We ran LAK on r²SCAN geometries on AlAs (F-43m) with Cd on 1.56% of the Al sites (3.4×10²⁰ cm⁻³) (periodic array of neutral dopants, at the undoped r2SCAN lattice, no spin-orbit coupling) (remark: not checked against measurements; its carriers are neither clearly free nor bound) and found that its shift of the conduction band edge on doping (aligned at the host's cores) is 0.025 eV, its spectral weight kept by the conduction band edge is 99 % and its share of the conduction band edge on Cd is 0.6 %.
When nitrogen-doped 2H-MoTe$_{2}$ (P63/mmc) at a doping level of 2.6×10²⁰ atoms/cm³ (1% Te-site substitution) (layered bulk, neutral dopants in a periodic supercell, undoped r2SCAN+rVV10 lattice parameters, without SOC) is calculated with TASK on r²SCAN+rVV10 geometries (remark: not checked against measurements; its carriers are neither clearly free nor bound), the shift of the conduction band edge on doping (aligned at the host's cores) is 0.024 eV, the spectral weight kept by the conduction band edge is 88 %, the share of the conduction band edge on N is 0.1 % and the spin splitting of the conduction band edge (minority minus majority) is 0.016 eV.
We ran HSE06 on r²SCAN geometries on SiGe (F-43m) with Mg on 3.12% of the Si sites (7.3×10²⁰ cm⁻³) (ordered alloy, periodic array of neutral dopants, at the undoped r2SCAN lattice, no spin-orbit coupling) (remark: not checked against measurements; its carriers are neither clearly free nor bound) and found that its shift of the conduction band edge on doping (aligned at the host's cores) is 0.060 eV, its spectral weight kept by the conduction band edge is 97 % and its share of the conduction band edge on Mg is 0.3 %.
We ran LAK on r²SCAN+rVV10 geometries on 2H-WSe2 (P63/mmc) with Mn on 4.17% of the W sites (6.7×10²⁰ cm⁻³) (bulk layered crystal, periodic array of neutral dopants, at the undoped r2SCAN+rVV10 lattice, site symmetry mm2, no spin-orbit coupling) (remark: not checked against measurements; another form is close in energy, and other methods may prefer it) and found that its shift of the conduction band edge on doping (aligned at the host's cores) is 0.048 eV, its spectral weight kept by the conduction band edge is 83 %, its share of the conduction band edge on Mn is 1.2 % and its spin splitting of the conduction band edge (minority minus majority) is -0.077 eV.
When cubic SiC (3C, F-43m) with 6.25% of the silicon atoms replaced by thallium (3.0×10²¹ cm⁻³) (neutral dopants on a regular lattice, r2SCAN cell of the dopant-free crystal, SOC off) is calculated with r2SCAN meta-GGA (remark: not checked against measurements; its carriers are neither clearly free nor bound), the shift of the conduction band edge on doping (aligned at the host's cores) is 0.319 eV, the spectral weight kept by the conduction band edge is 87 % and the share of the conduction band edge on Tl is 6.3 %.
When 4H-SiC (P63mc) doped with zinc to 1.3×10²¹ cm⁻³ (2.78% of the silicon sites) (ordered array of neutral impurities on hexagonal (h) sites, 4 nearest-neighbor C, pure host's r2SCAN lattice, local symmetry 3m, spin-orbit coupling neglected) is calculated with LAK on r²SCAN geometries (remark: not checked against measurements; another form is close in energy, and other methods may prefer it), the shift of the conduction band edge on doping (aligned at the host's cores) is 0.123 eV, the spectral weight kept by the conduction band edge is 97 %, the share of the conduction band edge on Zn is 0.9 % and the spin splitting of the conduction band edge (minority minus majority) is 0.015 eV.